Computed values

According to r2SCAN on r2SCAN+rVV10 geometries, a Ti atom (in C6H18N3Ti; bonded to 3 N, and to O of the surface) of the adsorbed product of the step O-H* + Ti(NMe2)4 → O-Ti(NMe2)3* + HNMe2 on hydroxylated bixbyite Y2O3(111), with 3.1 bridging OH per nm² (coverage 0.52 per nm²) (remark: the product may have lower forms) has a Bader charge of Ti (ground state) of 2.06 e.

According to r2SCAN on r2SCAN+rVV10 geometries, a surface Ti atom (bonded to 5 N, and to Cl of the adsorbate; 0.1 Å below the adsorbate-free surface's top heavy atom; one of 2 alike) beside intact adsorbed SiMe2Cl2 on clean TiN(100) surface (coverage 0.86 per nm²) (remark: partly dissociated, with a bond stretched by over 18%; at best metastable, as a reacted form is lower) has a Bader charge of Ti (ground state) of 1.84 e and a Bader charge of Ti (with the core hole, counting its charge) of 1.46 e.

At the r2SCAN on r2SCAN+rVV10 geometries level, a Ti atom (bonded to 4 Cl, and to Ge of the surface) of intact adsorbed TiCl4 on clean (100) surface of germanium with p(2×2) ordering of buckled dimers (coverage 0.78 per nm²) shows a Bader charge of Ti (ground state) of 1.83 e.

At the r2SCAN on r2SCAN+rVV10 geometries level, a surface Ti atom (bonded to 8 Si, and to N of the adsorbate; 0.2 Å above the adsorbate-free surface's top heavy atom; one of 2 alike) beside intact adsorbed Hf(NEtMe)4 on bare C54-TiSi2(001) (coverage 0.64 per nm²) (remark: the thin slab distorts; the surface is metastable, as it has a lower form) shows a Bader charge of Ti (ground state) of 1.40 e and a Bader charge of Ti (with the core hole, counting its charge) of 0.99 e.

At the r2SCAN on r2SCAN+rVV10 geometries level, a Ti atom (bonded to 4 Cl, and to 2 N of the surface) of intact adsorbed TiCl4 on clean GaN(10-10) surface (coverage 1.01 per nm²) (remark: partly dissociated, with a bond stretched by over 18%) shows a Bader charge of Ti (ground state) of 1.99 e.

At the r2SCAN on r2SCAN+rVV10 geometries level, a surface Ti atom (bonded to 5 O, and to Cl of the adsorbate; 1.6 Å below the adsorbate-free surface's top heavy atom) beside intact adsorbed SiH2Cl2 on hydroxylated anatase TiO2(001), with 4.7 terminal OH per nm² (coverage 0.78 per nm²) (remark: the real surface's full reconstruction is left out; partly dissociated, with a bond stretched by over 18%) shows a Bader charge of Ti (ground state) of 2.29 e and a Bader charge of Ti (with the core hole, counting its charge) of 2.08 e.

At the r2SCAN on r2SCAN+rVV10 geometries level, a Ti atom (bonded to 4 O, and to 2 O of the surface) of intact adsorbed Ti(OMe)4 on amorphous HfO2 surface at a coverage of 6.7 OH per nm² (coverage 0.84 per nm²) (remark: one small patch, and a learned potential made the glass; a bond of the surface opens) shows a Bader charge of Ti (ground state) of 2.31 e.

At the r2SCAN level, vacancy-mediated migration of Ti in cubic Ag in No. 225 (on Ag's site, paired with a vacancy of Ag) shows a Bader charge of Ti (at the transition state) of 1.28 e, a magnetic moment of Ti (at the transition state) of 1.57 μB, a relaxation volume (at the transition state) of -2.7 Å³ and a shortest Ti-Ag distance (at the transition state) of 2.68 Å.

According to r2SCAN, vacancy-mediated migration of Ti in hexagonal NbN in No. 187 (on Nb's site, paired with a vacancy of Nb) has a Bader charge of Ti (at the transition state) of 1.62 e, a magnetic moment of Ti (at the transition state) of 0 μB, a relaxation volume (at the transition state) of -4.4 Å³ and a shortest Ti-N distance (at the transition state) of 2.20 Å.

At the r2SCAN level, an extra Ti atom in organosilicate glass (SiCOH) with one methyl group to each Si (charge 0, mean over cells' lowest sites) (remark: the glass is a bond-switching model) shows a Bader charge of Ti of 1.87 e and a net spin moment of 0.7 μB.

At the r2SCAN on r2SCAN+rVV10 geometries level, a Ti atom (in C4H12O4Ti; bonded to 4 O, and to Cl of the surface) of reacted Ti(OMe)4 (turned into C4H12ClO4Ti (with Cl from the slab, on Si)) on 2×1-reconstructed Si(100) slab with both atoms of every dimer singly Cl-terminated (coverage 0.85 per nm²) (remark: other products may be lower; less sure, as electrons probably drifted into a level that the hole pulls down) shows a Bader charge of Ti (with the core hole, counting its charge) of 1.97 e and an adsorbate's gain of Bader electrons with the core hole (which overstates the charge transfer) of 0.41.

According to r2SCAN, a Ti atom (bonded to 5 N at 1.96 to 2.19 Å and 1 Cl at 2.49 Å; bonded to the added Cl; 2.4 Å into the electrode from the electrode's outer plane) at Cl on N's site (in the electrode's outer plane) in a stack of O-enriched TiN(001)/monoclinic ZrO2(010)/TiN(001) heterostructure (O excess of 5.5 nm⁻²) (remark: one small model of the interface) has a Bader charge of Ti (ground state) of 1.82 e.

At the r2SCAN level, a substitutional Ti impurity at the Nb site (TiNb) in tetragonal Al3Nb in No. 139 shows a Bader charge of Ti of 0.82 e, a magnetic moment of Ti of 0 μB, a relaxation volume of -0.2 Å³ and a shortest Ti-Al distance of 2.69 Å.